Formula	Space group	System	Functional	Remark	Result
amorphous oxide of In and Ga in the atomic ratio 1:2	-	Ga atom (bonded to 4 O; 3.92 Å from the defect) at an O vacancy holding one H (charge +1; as H on metal; the missing O was bonded to 1 In and 2 Ga; nearest metals Ga at 1.7 Å, In at 2.2 Å, Ga at 2.4 Å, In at 3.2 Å and Ga at 3.6 Å)	r2SCAN	not checked against measurements; a learned potential made the glass; without the cell's charged background, about 0.2 eV higher per unit of positive charge; with the core hole its sign may differ	initial-state Ga 1s binding-energy shift (relative to its element's mean in the defect-free film) 0.64 eV; initial-state Ga 1s binding-energy shift (relative to the same atom without the defect) 0.10 eV
gaseous ZnEt2(SMe2)	-	name: (dimethyl sulfide)diethylzinc	binary-encounter-Bethe (BEB) theory on G0W0 levels//ωB97X-D3(BJ)	not checked against measurements	total electron-impact ionization cross section at 70 eV 25.4 Å²; total electron-impact ionization cross section at 100 eV 24.8 Å²; total electron-impact ionization cross section at 200 eV 20.1 Å²; total electron-impact ionization cross section at 500 eV 12.2 Å²; total electron-impact ionization cross section at 1000 eV 7.51 Å²
InP	F-43m	Be replacing In at a full screw dislocation, Burgers vector 1/2⟨110⟩, line along ⟨110⟩, core structure: glide set, reconstructed with a double period, one defect per 16.7 Å of line	r2SCAN	this method missed its lab check in Si	binding energy to the dislocation (positive if they attract, Fermi level 0.25 eV above the valence band) 1.06 eV; binding energy to the dislocation (positive if they attract, Fermi level 0.93 eV above the valence band) 0.24 eV
amorphous oxide of In and Zn in the atomic ratio 1:3	-	Zn atom (bonded to 4 O; 2.48 Å from the defect) at interstitial H (charge +1; as a hydroxyl; nearest metals Zn at 2.4 Å, In at 2.5 Å, Zn at 2.5 Å, In at 2.6 Å and Zn at 3.0 Å)	r2SCAN	such values missed their lab check; a learned potential made the glass	quadrupole coupling C_Q of ⁶⁷Zn 17.9 MHz; field-gradient asymmetry η 0.50
dissociation of adsorbed SiH₃CH₃ into adsorbed CH₃ and SiH₃ on the Si-terminated (111) surface of C54 TiSi₂ carrying 17.6 Ti atoms per nm²	-	1.36 nm² surface supercell	rev-vdW-DF2	this method missed its lab check on clean surfaces' barriers; the barrier may be far too high, as the path may not begin at the reactant's lowest pose; the program warned about an electronic state; the path may rise further; only an estimate, as no saddle converged; further bonds break past the saddle	energy of the transition state relative to the gas-phase reactant -0.49 eV
Pt₂Si	I4/mmm	under [001] uniaxial tensile stress	r2SCAN	past the first instability in r2SCAN	stiffness of the softest long-wavelength acoustic wave (at 17.5% tensile strain) 2.7 GPa; stiffness of the softest long-wavelength acoustic wave (at 20% tensile strain) -8.2 GPa; stiffness of the softest long-wavelength acoustic wave (at 32.5% tensile strain) -21.1 GPa
ZrB₂	P6/mmm	Ag impurity, chemical-potential range limited by precipitation of the pure elements or by vacancies forming spontaneously, without other compounds as competing phases	PBEsol on r2SCAN geometries	the same calculation in r2SCAN missed its lab check; may not be converged with the cell's size; this route is in doubt	equilibrium activation energy of diffusion by Zr vacancies, from its most stable site (Zr-rich) 12.58 eV; equilibrium activation energy of diffusion by Zr vacancies, from its most stable site (B-rich) 7.23 eV
HfSi₂	Cmcm	freestanding nanowire (growth direction [001], diameter 0.82 nm), 12 atoms per unit cell, composition Hf₄Si₈	RPBE on rescaled r2SCAN geometries	functionals differ widely on its moments; another spin state competes	density of states at the Fermi level 0.732 states/(eV atom)
HfO₂ (polar orthorhombic, No. 29) doped with Gd on 12.5% of cation sites and F on 6.25% of anion sites	-	relaxed lattice parameters and positions (zero stress), one Hf₂₈Gd₄O₆₀F₄ SQS, no configurational averaging	r2SCAN+rVV10	-	effective coordination number of Gd 6.9; mean bond length of Gd 2.298 Å; effective coordination number of Hf 6.7; mean bond length of Hf 2.132 Å; effective coordination number of O 3.4; mean bond length of O 2.140 Å
substitutional N on an O site near the amorphous HfO₂/amorphous InGaZn₄O₇ interface	-	d = 0.2 Å from interface 2 into a-InGaZn₄O₇, first shell 2 Hf / 1 Zn	HISS	one site in one model; the glass itself may hold the carrier; the same calculation in HSE06 missed its lab check	transition level above valence band of amorphous InGaZn4O7 (+1/0) 2.89 eV; transition level above valence band of amorphous InGaZn4O7 (0/-1) 3.31 eV
beta-Ga₂O₃	-	Be substitutional on Ga complexed with a Ca substitutional on Ga (Be_{Ga}–Ca_{Ga}), charge -1, spin 1/2, on the Ga site with 4 O at a mean 1.84 Å and the Ga site with 6 O at a mean 2.00 Å, about C1 symmetry, nucleus: O with 3 Ga at 1.84 to 1.95 Å, 2.76 Å from the atom with the most spin	HSE06	-	isotropic ¹⁷O hyperfine coupling a -3.08 MHz; axial ¹⁷O hyperfine coupling b (A∥ = a + 2b) -3.55 MHz; quadrupole coupling eQVzz/h of ¹⁷O 6.87 MHz; field-gradient asymmetry η 0.12; net spin on the atom (in its Voronoi cell) 0.017 electrons; net s spin on the atom (in its PAW sphere) 0.001 electrons
h-BN	P6₃/mmc	C substitutional on B complexed with a Mg substitutional on B (C_{B}–Mg_{B}), at the measured lattice, charge 0, C1 symmetry, local vibrational mode: the only one, mainly a stretch of N-C	r2SCAN	may lie within the host's longitudinal optical band	isotope shift of the harmonic wavenumber (¹³C in place of ¹²C at the defect's C) -24.2 cm-1; isotope shift of the harmonic wavenumber (¹⁵N in place of ¹⁴N at an N 1.30 Å from the defect's C) -13.5 cm-1
shorted capacitor of wurtzite Al0.67Sc0.33N (0001) on Mo(110) and under Ti-ended TiN(111)	-	8 cation planes thick, ordered alloy with zigzag chains of the rarer cation, bcc Mo and rock-salt TiN strained to fit the film, abrupt single-domain model, polarized toward the top interface	PBEsol with a finer k-mesh on r2SCAN+rVV10 geometries	the same calculation in HSE06 missed its lab check; the top electrode is strained by up to 5.6%	electron barrier (interface that the polarization points away from) 0.88 eV; electron barrier (interface that the polarization points toward) 1.50 eV; hole barrier (interface that the polarization points away from) 2.03 eV; hole barrier (interface that the polarization points toward) 1.41 eV
GeO2 on Ge(001)	-	Ge atom (bonded to 3 Ge at 2.46 to 2.52 Å; 0.0 Å from the defect's centre; 0.6 Å into the Ge from the interface) at a Ge dangling bond (backed by three Ge) (charge -1; 0.6 Å into the Ge from the interface) in a stack	PBEsol ΔSCF on HSE06 geometries	atoms' shifts narrowly missed their lab check; one small model of the interface	core-level Ge 2p binding-energy shift (relative to the same atom without the defect) -0.78 eV; initial-state part of the Ge 2p shift (relative to the same atom without the defect) -0.68 eV; final-state (screening) part of the Ge 2p shift (relative to the same atom without the defect) -0.10 eV
metathesis reaction MoH(O)₂Br + BH₃ → MoH₂(O)₂ + BH₂Br in the gas phase	-	-	collision-limit rate theory on CCSD(T)//ωB97X-D3(BJ)	not checked against measurements; no saddle was found, and the real rate may be far lower; the pair may be trapped as a complex	log10 of an upper bound on the rate constant in cm³ molecule⁻¹ s⁻¹ (100 °C, high-pressure limit) -19.1; log10 of an upper bound on the rate constant in cm³ molecule⁻¹ s⁻¹ (200 °C, high-pressure limit) -17.0; log10 of an upper bound on the rate constant in cm³ molecule⁻¹ s⁻¹ (300 °C, high-pressure limit) -15.6; log10 of an upper bound on the rate constant in cm³ molecule⁻¹ s⁻¹ (400 °C, high-pressure limit) -14.6
NaCl-type MgO–ZnO superlattice with (111) orientation	-	alternating 3 and 1 cation layers, zero-stress cell, space group R-3m, pseudocubic axes a ≤ b ≤ c, single domain, 0 K, constant strain	PBEsol	not checked against measurements; r2SCAN+rVV10 misses the rise in permittivity seen in real (Be,Mg)O films	lowest principal static permittivity 12.0; middle principal static permittivity 13.6; highest principal static permittivity 13.6
adsorbate-free Pt (111) facet	-	Cl atom (in Cl3Si; bonded to Si; one of 3 alike) of reacted Si2Cl6 (split into Cl3Si (on Pt), Cl2Si (on Pt) and Cl (on Pt)), surface coverage 0.94 nm⁻²	RPBE ΔSCF on r2SCAN+rVV10 geometries	not checked against measurements; other products may be lower	core-level Cl 2p3/2 binding-energy shift (relative to Cl bonded to Si in gaseous Si2Cl6, after adding the adsorbate-free surface's work function) -2.04 eV
a-Zr₂Al₂O₇	-	reaction Zr-O + HCl → Zr-Cl + H-O of one molecule with one Zr-O bond, one Zr–O bond (2.06 Å, chosen for a low saddle-point energy), Zr under attack 7-fold coordinated by O, leaving O shared by 1 Al and 2 Zr at 101° and 137° to the bond	PBE0-D3(BJ) on r2SCAN+rVV10 geometries	the same calculation in r2SCAN+rVV10 missed its lab check on reaction energies; a learned potential made the glass; other bonds change too; the search is unsure in glasses with a metal; the molecule falls apart with no barrier; the attacked bond doesn't fully break	reaction energy (from the free gas and the empty glass, negative if favourable) -0.35 eV
amorphous In₂O₃	-	In atom (bonded to 6 O at 2.12 to 2.23 Å) (the lower in coupling of 2 such), defect-free, melt-quenched sample 6	r2SCAN	such values missed their lab check, which had only other elements; a learned potential made the glass; the sign means little, as η is near 1	quadrupole coupling C_Q of ¹¹⁵In -120 MHz; field-gradient asymmetry η 0.92
ferroelectric LiNbO₃	-	Cu substitutional on Nb (Cu_{Nb})	DD-RSH-CAM	less sure for a partly filled d or f shell; the carriers may be the host's own; a charge may not be stable; this method missed its lab check	transition level above valence band (+4/+3) 1.73 eV; transition level below conduction band (+4/+3) 4.47 eV
amorphous oxide of Ga and Zn in the atomic ratio 1:2	-	O atom (bonded to 4 Zn; 3.93 Å from the defect) at interstitial H (charge -1; as H on metal; nearest metals Ga at 1.6 Å, Zn at 1.7 Å, Zn at 2.8 Å, Ga at 3.1 Å and Zn at 3.4 Å)	r2SCAN	not checked against measurements; a learned potential made the glass; usually not the lowest form at this charge; includes a lasting rearrangement of the glass; without the cell's charged background, about 0.2 eV higher per unit of positive charge; with the core hole its sign may differ	initial-state O 1s binding-energy shift (relative to its element's mean in the defect-free film) 0.27 eV; initial-state O 1s binding-energy shift (relative to the same atom without the defect) 0.23 eV
β-Si₃N₄(0001) surface terminated with 6.0 NH₂ and 6.0 NH per nm²	-	band of the antisymmetric C-H stretch of CH2 bonded to two C (one mode per cell) at the reacting site after the step Ru(chd)(CO)3 → Ru(chd)(CO)2* + CO (chd = 1,3-cyclohexadiene), 1.5 nm² supercell	PBEsol	the product may have lower forms	mean length of the stretching bonds 1.107 Å
amorphous oxide of In and Zn in the atomic ratio 2:1	-	O atom (neighbours Zn at 2.02 Å (which has 4 O), In at 2.10 Å (5 O), In at 2.25 Å (6 O), In at 2.28 Å (6 O); 2.65 Å from the defect) at an O vacancy holding one H (charge +1; as H on metal; the missing O was bonded to 3 In and 1 Zn; nearest metals In at 2.0 Å, Zn at 2.2 Å, In at 2.2 Å, In at 2.7 Å and Zn at 3.3 Å)	HSE06 on r2SCAN geometries	such values missed their lab check; a learned potential made the glass	quadrupole coupling C_Q of ¹⁷O 2.77 MHz; field-gradient asymmetry η 0.74
a-Y₂O₃	-	one H2 molecule, at one cell's bottleneck, in a ring of 4 Y and 4 O atoms, centred 1.95 Å from the nearest atom of the undisturbed glass, closest contact H to O 1.77 Å	r2SCAN+rVV10	a learned potential made the glass; for the intact gas, which may also react with the glass	length of the hop over the barrier 6.2 Å; largest net move of an atom of the glass in the hop over the barrier 0.2 Å; barrier of that single hop from its shallower side (at coarser settings) 0.55 eV; barrier of that single hop from its deeper side (at coarser settings) 0.62 eV
F-43m BAs with [Sn_B] = 2.3×10²¹ cm⁻³ (6.25% of B sites)	-	neutral dopants in a periodic supercell, undoped r2SCAN lattice parameters, without SOC	TASK on r2SCAN geometries	not checked against measurements	number of free electrons per dopant 1
CH₃CHOH* on (CH₃)₃CN-precovered Mo(110), 2.9 (CH₃)₃CN nm⁻²	-	1.75 nm² surface supercell	rev-vdW-DF2	this method missed its lab check on clean surfaces; the clean surface's cell may differ in width	change in adsorption energy from the clean surface (positive if weaker) 0.37 eV
Si2N2O	Cmc21	B on Si's site next to N on O's site, charge +1, spin 1/2, about C1 symmetry, nucleus: N with 1 N at 1.53 Å and 3 Si at 1.77 to 1.83 Å, 1.53 Å from the atom with the most spin	DD-PBE0 on HSE06 geometries	-	isotropic ¹⁴N hyperfine coupling a -2.50 MHz; axial ¹⁴N hyperfine coupling b (A∥ = a + 2b) 3.65 MHz; quadrupole coupling eQVzz/h of ¹⁴N 3.74 MHz; net spin on the atom (in its Voronoi cell) 0.044 electrons
Si(100)-(2×1), with one OH and one H on each dimer, and every OH on the same side of the row, after 3.4 exchanges per nm² of OH for Cl	-	one impact of a neutral 25 eV Ar atom, normal incidence, b(Cl) = 1.39 Å and b(Si) = 1.74 Å, with Cl 1.9 Å above and Si 0.1 Å below the top, Ts = 0 K	r2SCAN molecular dynamics	one trajectory, not a mean	greatest depth of the Ar (below the host's highest atom, negative above it) 1.57 Å; closest approach of the projectile to any Cl atom 1.89 Å; closest approach of the projectile to any H atom 2.25 Å; closest approach of the projectile to any Si atom 1.93 Å; greatest recoil energy of any of the slab's Si atoms 1.57 eV; greatest recoil energy of any of the slab's H atoms 0.46 eV
B-Nb2O5	C2/c	Ag on Nb's site	r2SCAN with HSE06 band edges	such peaks were too low in GaN	emission peak if radiative (hole capture at charge -3) 1.42 eV
hydroxylated rutile SnO₂(110) at terminal and bridging OH coverages of 4.7 and 4.7 per nm²	-	reaction O-H* + ZnMe2 → O-ZnMe* + CH4 (first ligand exchange), surface cell area 1.29 nm²	transition-state theory on r2SCAN+rVV10	this method missed its lab check on barriers; sensitive to the slab's thickness	log10 of the rate constant of crossing the barrier in s⁻¹ (from the adsorbed state, 300 °C) 10.0; log10 of the rate constant of crossing the barrier in s⁻¹ (from the adsorbed state, 400 °C) 10.4
ZnSe	F-43m	Se-site As at the 30° Zn-core Shockley partial, Burgers vector 1/6⟨112⟩, line along ⟨110⟩, glide plane (111), core structure: glide set, unreconstructed, one defect per 16.0 Å of line	dielectric-dependent r2SCAN hybrid on r2SCAN geometries	the same calculation in r2SCAN missed its lab check in Si; includes the potential of a charged line, which depends on the cell	binding energy to the dislocation (positive if they attract, charge -1) 0.72 eV
w-Al₀.₆₇Sc₀.₃₃N(0001) capacitor (Pt(111) electrodes, shorted, V = 0)	-	8 cation planes thick, ordered alloy with zigzag chains of the rarer cation, fcc Pt strained to fit the film, abrupt single-domain model, polarized from bottom to top, with one N vacancy in the layer of cation plane 2 from the bottom, one per 55 Å², neutral cell	PBEsol on r2SCAN+rVV10 geometries	not checked against measurements	vacancy formation energy (relative to N2 at 0 K, uncorrected) 3.24 eV